Simulation summary

Crystal; System; Functional; Remark; Average dynamical charge of Mg, Born (transverse) [e]; Average dynamical charge of Hf, Born (transverse) [e]; Average dynamical charge of O, Born (transverse) [e]
Mg-doped monoclinic HfO2 (P21/c) with Mg on 3.12% of cation sites and charge-compensating vacancies on 1.56% of O sites; -3% biaxial strain relative to the polar phase's (111) plane, lowest-energy orientation for this phase, one Hf31MgO63 SQS cell; r2SCAN+rVV10; the monoclinic phase is strongly distorted; 2.23; 5.12; -2.55